First-principles data

[r2SCAN meta-GGA] CdAl2SeTe3 [P1, #1]: lattice parameter a = 6.129 Å, length of lattice vector b = 6.178 Å, c lattice constant = 7.187 Å, mass density = 4.757 g/cm^3, ⟨d_NN⟩ = 2.549 Å, shortest bond length from Te to its first coordination sphere = 2.629 Å
[r2SCAN meta-GGA] MoIrAl [Imma, #74]: lattice parameter a = 4.599 Å, length of lattice vector b = 5.106 Å, c lattice constant = 7.487 Å, mass density = 11.91 g/cm^3, ⟨d_NN⟩ = 2.495 Å